First-principles data

amorphous InGaZnO_x (In/Ga/Zn molar ratio 3/1/1), O atom (of a hydroxyl; neighbours In at 2.18 Å (which has 6 O), In at 2.21 Å (6 O), In at 2.44 Å (6 O); H at 0.994 Å; 0.99 Å from the defect) at interstitial H (charge +1; as a hydroxyl; nearest metals Zn at 2.2 Å, In at 2.4 Å, In at 2.6 Å, Ga at 2.6 Å and In at 2.9 Å) by LAK with a full core hole on r²SCAN geometries (remark: such values missed their lab check; a learned potential made the glass) → defect-induced shift of the same atom's O K-edge onset 1.97 eV, defect-induced shift of the same atom's O K-edge absorption centroid 1.24 eV
non-crystalline In-Zn oxide of metal composition In:Zn = 1:2, O atom (neighbours In at 2.05 Å (which has 4 O), In at 2.20 Å (6 O), In at 2.45 Å (6 O), In at 2.49 Å (6 O); 2.19 Å from the defect) at an O vacancy (charge +2; the missing O was bonded to 2 In and 2 Zn; nearest metals In at 2.2 Å, Zn at 2.2 Å, In at 2.3 Å, Zn at 2.8 Å and Zn at 3.4 Å) by LAK with a full core hole on r²SCAN geometries (remark: such values missed their lab check; a learned potential made the glass) → defect-induced shift of the same atom's O K-edge onset -1.23 eV, defect-induced shift of the same atom's O K-edge absorption centroid -0.38 eV
non-crystalline In-Zn oxide of metal composition In:Zn = 1:5, O atom (of a hydroxyl; neighbours Zn at 1.99 Å (which has 5 O), Zn at 2.03 Å (4 O), Zn at 2.15 Å (5 O); H at 0.967 Å; 0.97 Å from the defect) at interstitial H (charge +1; as a hydroxyl; nearest metals Zn at 2.2 Å, Zn at 2.3 Å, Zn at 2.5 Å, Zn at 2.8 Å and Zn at 2.9 Å) by r²SCAN with half a core hole (remark: such values missed their lab check; a learned potential made the glass) → defect-induced shift of the same atom's O K-edge onset 1.29 eV, defect-induced shift of the same atom's O K-edge absorption centroid 1.42 eV
amorphous InGaZnO_x (In/Ga/Zn molar ratio 1/3/2), O atom (of a hydroxyl; neighbours Zn at 2.01 Å (which has 4 O), In at 2.21 Å (5 O), Zn at 2.23 Å (4 O); H at 0.971 Å; 0.97 Å from the defect) at interstitial H (charge +1; as a hydroxyl; nearest metals Zn at 2.4 Å, In at 2.5 Å, Zn at 2.6 Å, Ga at 2.8 Å and Zn at 3.5 Å) by LAK with a full core hole on r²SCAN geometries (remark: such values missed their lab check; a learned potential made the glass) → defect-induced shift of the same atom's O K-edge onset 2.26 eV, defect-induced shift of the same atom's O K-edge absorption centroid 0.80 eV
non-crystalline Ga-Zn oxide of metal composition Ga:Zn = 2:1, O atom (neighbours Ga at 1.80 Å (which has 4 O), Ga at 1.81 Å (4 O), Zn at 1.94 Å (4 O); 2.79 Å from the defect) at an O vacancy (charge +2; the missing O was bonded to 2 Ga and 1 Zn; nearest metals Zn at 2.2 Å, Ga at 2.7 Å, Ga at 3.3 Å, Ga at 3.5 Å and Zn at 3.5 Å) by r²SCAN with half a core hole (remark: such values missed their lab check; a learned potential made the glass) → defect-induced shift of the same atom's O K-edge onset -0.20 eV, defect-induced shift of the same atom's O K-edge absorption centroid 0.05 eV
amorphous In-Ga-Zn oxide (In:Ga:Zn = 2:1:1), O atom (of a hydroxyl; neighbours Ga at 1.98 Å (which has 5 O), In at 2.32 Å (5 O), In at 2.34 Å (5 O); H at 0.986 Å; 0.99 Å from the defect) at interstitial H (charge +1; as a hydroxyl; nearest metals Ga at 2.4 Å, In at 2.7 Å, In at 2.8 Å, Ga at 2.9 Å and Zn at 3.0 Å) by LAK with a full core hole on r²SCAN geometries (remark: such values missed their lab check; a learned potential made the glass) → defect-induced shift of the same atom's O K-edge onset 1.79 eV, defect-induced shift of the same atom's O K-edge absorption centroid 0.83 eV
non-crystalline In-Ga oxide of metal composition In:Ga = 1:1, O atom (of a hydroxyl; neighbours Ga at 2.15 Å (which has 5 O), In at 2.16 Å (5 O), In at 2.35 Å (6 O); H at 0.979 Å; 0.98 Å from the defect) at interstitial H (charge +1; as a hydroxyl; nearest metals Ga at 2.5 Å, In at 2.6 Å, In at 2.9 Å, Ga at 3.1 Å and Ga at 3.2 Å) by r²SCAN with half a core hole (remark: such values missed their lab check; a learned potential made the glass) → defect-induced shift of the same atom's O K-edge onset 2.22 eV, defect-induced shift of the same atom's O K-edge absorption centroid 1.09 eV
a-InGaZnO<sub>4</sub> obtained at a quenching rate of 3 K ps⁻¹, O atom (of a hydroxyl; neighbours Zn at 2.10 Å (which has 4 O), In at 2.17 Å (5 O), In at 2.65 Å (6 O); H at 0.974 Å; 0.97 Å from the defect) at interstitial H (charge +1; as a hydroxyl; nearest metals Ga at 2.4 Å, Zn at 2.5 Å, In at 2.6 Å, In at 3.1 Å and Zn at 3.1 Å) by LAK with a full core hole on r²SCAN geometries (remark: such values missed their lab check; a learned potential made the glass) → defect-induced shift of the same atom's O K-edge onset 1.74 eV, defect-induced shift of the same atom's O K-edge absorption centroid 0.74 eV
non-crystalline In-Zn oxide of metal composition In:Zn = 5:1, O atom (neighbours In at 2.11 Å (which has 5 O), In at 2.14 Å (5 O), In at 2.20 Å (5 O); 3.22 Å from the defect) at an O vacancy (charge +2; the missing O was bonded to 3 In; nearest metals In at 2.3 Å, In at 2.5 Å, In at 3.0 Å, In at 3.6 Å and In at 3.7 Å) by r²SCAN with half a core hole (remark: such values missed their lab check; a learned potential made the glass; includes a lasting rearrangement of the glass) → defect-induced shift of the same atom's O K-edge onset -0.57 eV, defect-induced shift of the same atom's O K-edge absorption centroid 0.33 eV
amorphous InGaZnO_x (In/Ga/Zn molar ratio 1/3/6), O atom (of a hydroxyl; neighbours Ga at 1.93 Å (which has 4 O), Ga at 1.98 Å (4 O); H at 0.975 Å; 0.98 Å from the defect) at interstitial H (charge +1; as a hydroxyl; nearest metals Ga at 2.4 Å, Ga at 2.5 Å, Zn at 2.8 Å, In at 3.4 Å and Zn at 3.5 Å) by LAK with a full core hole on r²SCAN geometries (remark: such values missed their lab check; a learned potential made the glass) → defect-induced shift of the same atom's O K-edge onset 2.22 eV, defect-induced shift of the same atom's O K-edge absorption centroid 1.15 eV
amorphous In-Ga oxide (In:Ga = 1:5), O atom (neighbours Ga at 1.82 Å (which has 4 O), Ga at 1.85 Å (4 O), Ga at 1.91 Å (4 O); 2.44 Å from the defect) at an O vacancy (charge +2; the missing O was bonded to 3 Ga; nearest metals Ga at 2.1 Å, Ga at 2.4 Å, Ga at 3.0 Å, Ga at 3.1 Å and Ga at 3.6 Å) by r²SCAN with half a core hole (remark: such values missed their lab check; a learned potential made the glass; includes a lasting rearrangement of the glass) → defect-induced shift of the same atom's O K-edge onset 0.37 eV, defect-induced shift of the same atom's O K-edge absorption centroid -0.03 eV
amorphous In-Ga oxide (In:Ga = 1:2), O atom (neighbours Ga at 1.95 Å (which has 5 O), In at 2.10 Å (6 O), In at 2.11 Å (6 O); 3.62 Å from the defect) at an O vacancy (charge 0; the missing O was bonded to 2 In and 1 Ga; nearest metals Ga at 1.6 Å, In at 1.9 Å, In at 2.4 Å, Ga at 3.0 Å and Ga at 3.4 Å) by r²SCAN with half a core hole (remark: such values missed their lab check; a learned potential made the glass) → defect-induced shift of the same atom's O K-edge onset 0.25 eV, defect-induced shift of the same atom's O K-edge absorption centroid 0.32 eV